Computed values

According to r2SCAN meta-GGA, an atomically thin sheet of MoReS$_3$Se (P2/m, No. 10) (2 layers) has a mean density of states in a window of roughly ±0.2 eV centred on E$_F$ of 0.495 states/eV per atom.